First-principles data

C-type yttria, Na substitutional on Y (Na_Y), Wyckoff site 8a, x = 0, y = 0, z = 0
functional: DD-RSH-CAM
emission bandwidth at 300 K for electron capture by a center of charge -1: 0.71 eV

tetragonal lanthanum oxyfluoride, La self-interstitial (La_i)
functional: r²SCAN with HSE06 band edges
remark: further charges may be stable
photoluminescence linewidth at 300 K for recombination of a valence-band hole with the defect in charge state +2: 0.53 eV

Sr2RhSbO6 in P21/c, No. 14, N substitutional on O (N_O), Wyckoff position 4e at (0.32, 0.01, 0.26)
functional: r²SCAN with HSE06 band edges
remark: further charges may be stable
photoluminescence linewidth at 300 K for recombination of a valence-band hole with the defect in charge state -1: 0.39 eV

Zn7P10 in Fdd2, No. 43, O substitutional on P (O_P), Wyckoff site 16b, x = 0.08, y = 0.25, z = 0.21
functional: r²SCAN with HSE06 band edges
photoluminescence linewidth at 300 K for recombination of a valence-band hole with the defect in charge state -1: 0.36 eV

Ca2HfO4 in Pbam, Li on Ca's site
functional: r²SCAN with HSE06 band edges
emission bandwidth at 300 K for electron capture by a center of charge 0: 0.67 eV

HfZr3O8 in P1, No. 1, Nb substitutional on Zr (Nb_Zr), Wyckoff site 1a, x = 0.53, y = 1.0, z = 0.5
functional: r²SCAN with HSE06 band edges
photoluminescence linewidth at 300 K for recombination of a valence-band hole with the defect in charge state 0: 0.60 eV

wurtzite aluminum arsenide in P63mc, No. 186, vanadium substitutional on Al
functional: r²SCAN with HSE06 band edges
photoluminescence linewidth at 300 K for recombination of a valence-band hole with the defect in charge state -1: 0.23 eV

praseodymium oxybromide in P4/nmm, No. 129, O on the Br site (O_Br)
functional: r²SCAN+rVV10 with HSE06 band edges
emission bandwidth at 300 K for electron capture by a center of charge 0: 0.64 eV

monazite-type bismuth(III) phosphate in P21/c, No. 14, missing O atom (v_O), Wyckoff position 4e at (0.41, 0.2, 0.12)
functional: r²SCAN with HSE06 band edges
remark: further charges may be stable
photoluminescence linewidth at 300 K for recombination of a valence-band hole with the defect in charge state 0: 0.78 eV

Ca2Al2Sn2O9 in Pbcn, O vacancy, site 8d at 0.01 0.23 0.93
functional: r²SCAN with HSE06 band edges
remark: further charges may be stable
photoluminescence linewidth at 300 K for recombination of a valence-band hole with the defect in charge state 0: 0.79 eV

α-silicon nitride in P31c, No. 159, P at an interstitial site (P_i)
functional: DD-RSH-CAM
remark: further charges may be stable
emission bandwidth at 300 K for electron capture by a center of charge +1: 0.90 eV

Sr2PO3N in Pnma, No. 62, C substitutional on N (C_N)
functional: r²SCAN with HSE06 band edges
emission bandwidth at 300 K for electron capture by a center of charge 0: 0.68 eV